pristine Rh(111), band of the rock of CH3 bonded to C (mixed with the twist of CH2 bonded to C and two Rh; the 3rd highest in wavenumber of 3 such; one mode per cell) at the reacting site before the step Et* + H* → C2H6 (earlier: C2H6 dissociates at a bond to H), 1.0 nm² surface cell by PBEsol (remark: such values missed their lab check in r2SCAN+rVV10) -> ν̃_harm 830 cm^-1
non-crystalline MgSiO3, one Kr atom, solute at rest in its lowest-energy site in one amorphous cell, centred 2.33 Å from the nearest atom of the solute-free host, minimum solute–host separation r(Kr–O) = 2.74 Å by r²SCAN+rVV10 (remark: a learned potential made the glass; bonds of the glass change) -> rigid-host harmonic ω_max of the guest 160 cm^-1, 2nd highest harmonic frequency of the guest (host atoms fixed) 110 cm^-1, 3rd highest harmonic vibrational wavenumber of the guest in the rigid glass 70 cm^-1
ZB GaAs, O-on-As substitution, total spin moment of 1 μB in the 0 charge state and 0 μB in the -1 charge state by r²SCAN + one-dimensional multiphonon theory with HSE06 coupling (remark: one charge is never the lowest (negative U); one vibration describes it poorly; from an extrapolated curve; such values missed their lab check badly, and real capture can be far faster) -> σ_p(T = 300 K) for direct multiphonon capture of a hole at a defect of charge -1 1.6e-14 cm²
the aqueous cleavage of the Zr-O bond of ZrF3-OZr(OH)3 (a cluster model of ZrO2) by acid hydrolysis with H3O⁺, 3 further explicit waters, etchant at 1 mol/L, hydrolysis by LC-ωPBE-D3(BJ)/SMD//B3LYP-D4 (remark: this method missed its lab check; the change with temperature is unreliable; the metal has fewer neighbors than in many solids, so may react far more easily than its film; the metal may hold too few waters; ωB97M-V's barriers on metals are below measured ones; forms with a further bridge, which can be much lower, were left out) -> log10 of the Eyring rate constant per bond (s⁻¹) at 80 °C and 1 M etchant 4.9, log10 of the Eyring rate constant per bond (s⁻¹) at 160 °C and 1 M etchant 6.4
W (Im-3m), ordered alloy with Os on 1 of 16 W sites, neutral W15Os cell of symmetry Pm-3m by r2SCAN (remark: good to about 1 Å³) -> volume change per Os atom relative to the pure host -1.7 Å³
reaction CH3* → CH2* + H* on Si-terminated NbSi2(10-12) precovered with 7.8 CH3 per nm², supercell area of 1.53 nm² by harmonic transition-state theory on r²SCAN+rVV10//rev-vdW-DF2 (remark: the same calculation in rev-vdW-DF2 missed its lab check on clean surfaces' barriers; the surface itself rearranges; an adsorbed state may be short-lived; the layer rearranges into a higher form than its reference, and a lower one may exist; may include a further rebuilding of the surface) -> log₁₀(k_−1/s⁻¹), reverse step, per site with θ = 1 for each reacting adsorbate, T = 300 °C 5.5
amorphous multicomponent oxide with In, Ga and Zn cations in a mole ratio of 3:1:2, O atom (bonded to 4 In; 2.94 Å from the defect) at an O vacancy (charge 0; the missing O was bonded to 3 In and 1 Ga; nearest metals In at 1.5 Å, Ga at 1.8 Å, In at 2.3 Å, In at 2.4 Å and Zn at 3.0 Å) by LAK on r²SCAN geometries (remark: such values missed their lab check; a learned potential made the glass; it may ionize in a larger cell) -> ¹⁷O C_Q -2.31 MHz
pseudomorphic Si0.5Ge0.5 on Si(001), Ge atom (bonded to 3 Si at 2.39 to 2.48 Å; 2.0 Å from the defect's centre; 7.8 Å into the Si0.5Ge0.5 from the other interface) at a Si vacancy (charge -2; 7.7 Å into the Si0.5Ge0.5 from the interface) in a stack by r²SCAN ΔSCF on HSE06 geometries (remark: atoms' shifts narrowly missed their lab check; one small model of the interface; not converged with the cell's size) -> Ge 2p core-level shift relative to the mean binding energy inside defect-free Si0.5Ge0.5 -1.05 eV
bare a-Al2O3, surface O atom (bonded to 2 Al, and to Si of the adsorbate; 0.1 Å above the adsorbate-free surface's top heavy atom) beside reacted SiH2Cl2 (split into ClH2Si (on O) and Cl (on Al)), areal coverage of 0.90 per square nanometer by HSE06 ΔSCF on r²SCAN+rVV10 geometries (remark: its lab check passed, but had no case like this; one small patch, and a learned potential made the glass; other products may be lower) -> E_B(O 1s) (adsorbate-free surface E_vac = 0, calibrated to one experimental line) 538.12 eV, XPS chemical shift of O 1s from the substrate component 1.29 eV
Hf0.5Zr0.5O2:(Si,Ce) in the polar Pca2₁ phase, on 3.12% and 3.12% of cation sites respectively, zero stress, one Hf15Zr15SiCeO64 SQS supercell, best unconstrained minimum-energy path found for switching 32 f.u. by LDA (remark: not checked against measurements) -> ferroelectric switching barrier 18.5 meV per formula unit
D0₂₃-ZrAl3(110) (Al-terminated) with an adlayer of C atoms, supercell area of 1.47 nm² by rev-vdW-DF2 (remark: the surface itself rearranges; lies above a mixture of thinner and denser layers in rev-vdW-DF2) -> work function at a coverage of 4.1 per nm² 4.48 eV, mean Bader charge per adsorbate at 4.1 per nm² -2.75 e, work function at a coverage of 6.1 per nm² 4.33 eV
amorphous Ga-Zn oxide (Ga:Zn = 1:1), 90 O atoms, defect-free, quenched sample 4 by HSE06 on r²SCAN geometries (remark: such values missed their lab check; a learned potential made the glass) -> mean absolute ¹⁷O NQCC (C_Q) over all O nuclei 4.28 MHz, average absolute ¹⁷O NQCC (C_Q) across the 54 sites bonded to 3 metal cations 5.17 MHz, average absolute ¹⁷O NQCC (C_Q) across the 36 sites bonded to 4 metal cations 2.94 MHz
polar orthorhombic (Pca21) HfO2 with Tb on 18.8% of the cation sites and compensating vacancies on 4.69% of the O sites, stress-free, one quasi-random Hf26Tb6O61 cell, uniform polarization reversal through the tetragonal structure by r²SCAN+rVV10 (remark: not checked against measurements; the polar phase is strongly distorted; the tetragonal structure is distorted; the reversed state isn't stable) -> energy barrier to attain the tetragonal phase 16.0 meV per formula unit
monoclinic HfO2, In-on-Hf substitution next to a Zr-on-Hf substitution, charge +1, spin 1, about C1 symmetry, nucleus: Hf with 7 O at 2.07 to 2.19 Å, 3.71 Å from the atom with the most spin by PBEsol on HSE06 geometries -> spin density integrated over the atom's Voronoi cell -0.013 electrons
SiH2I2(ad) → SiHI2(ad) + H(ad) on NiSi(111) (Ni/Si-terminated) with dmap precoverage 1.9 nm⁻², 1.54 nm² cell, dmap: 1-dimethylamino-2-propoxide by optB88-vdW//rev-vdW-DF2 (remark: the same calculation in rev-vdW-DF2 missed its lab check on clean surfaces' barriers; the layer rearranges into a lower form than its reference; the layer has a lower arrangement that the search missed) -> E_TS − E(separately adsorbed products) 1.24 eV
Mo (Im-3m, #229), Ag_Mo-O_i pair, 108-atom host supercell, defects separated by 2.11 Å, no host atom adjacent to both, 5 molybdenum atoms next to the oxygen by PBEsol on rescaled r²SCAN geometries (remark: not checked against measurements; the interaction reaches far, so further shells and periodic images may matter) -> binding energy of the complex (positive if association is favoured) 0.121 eV
the reactant complex of the gas-phase abstraction Cu(dmap)2 + CH3 → Cu(CH3N(CH3)CH2C(CH3)O)(dmap) + CH4, singlet; dmap: 1-dimethylamino-2-propoxide by ωB97X-D3(BJ) -> S − ΣS(free reactants) at 298 K, 1 bar -160.1 J/(mol K), r(Cu–C) for the extra bond linking the two reactants 1.91 Å, Cu-C MBO (additional reactant–reactant bond) 0.99, Hirshfeld group charge Q of the atoms originating from the first reactant 0.08 e
dissociation of adsorbed CHOH into adsorbed HCO and H on Si/Ti-terminated C54 TiSi2(131) (a < b < c setting) by r²SCAN+rVV10//rev-vdW-DF2 (remark: not checked against measurements) -> Δ_rE for separately adsorbed species -0.75 eV
4H-SiC (P63mc), B on Si's site, on the 2b site with 4 C neighbours at a mean 1.89 Å by DD-RSH-CAM (remark: this method missed its lab check) -> acceptor level (-1/0) above E_v 0.45 eV, acceptor level (-1/0) below E_c 2.89 eV; vs observed: SiC (4H, P63mc): defect level above the valence band = 300 meV (for B, acceptor, shallowest site), defect level above the valence band = 0.35 eV (for B, acceptor, shallow level)
α-In2Se3-type monolayer of AlInTe3 (Te-Al-Te-In-Te from the bottom), opposite-polarity state, independently optimized lattice, zero at the polar form with the fourfold cation beneath by r²SCAN+rVV10 (remark: not checked against measurements) -> total-energy difference E − E(polar) 55.32 meV per 5-atom cell
reaction Ni(dmap)2(g) → Ni(s) + Hdmap(g) + CH3N(CH3)CH2C(CH3)O(g), Hdmap: 1-dimethylamino-2-propanol, dmap: 1-dimethylamino-2-propoxide by RPBE//rev-vdW-DF2 (remark: this method missed its lab check, putting depositions too far uphill) -> ΔE_el for the reaction -0.57 eV, reaction Gibbs energy at 200 °C with all gaseous species at partial pressures of 1 bar -1.83 eV, reaction Gibbs energy at 300 °C with all gaseous species at partial pressures of 1 bar -2.08 eV, reaction Gibbs energy at 400 °C with all gaseous species at partial pressures of 1 bar -2.32 eV
Sb-substituted In2O3 (Ia-3, 1.56% of In atoms replaced, dopant density 4.8×10²⁰ cm⁻³), neutral dopants periodically arranged on sites with 6-fold oxygen coordination, undoped lattice constants from r2SCAN, SOC omitted by r2SCAN (remark: not checked against measurements; the Fermi level is uncertain) -> Fermi energy measured from the bottom of the conduction band 1.188 eV
a bilayer of α-In2Se3-type Al2Se3 (fourfold side down) in AbBcA BaAcB stacking, sites lettered from the bottom, anions in capitals by HSE06 on r²SCAN+rVV10 geometries (remark: not checked against measurements) -> computed band gap E_g 0.45 eV
α-GaN, As-on-N substitution next to a H interstitial, charge 0, spin 1/2, about Cs symmetry, nucleus: N with 4 Ga at 1.93 to 1.97 Å, 1.97 Å from the atom with the most spin by HSE06 (remark: this charge is never the stable one) -> p contribution to the site's PAW-sphere spin magnetisation 0.036 electrons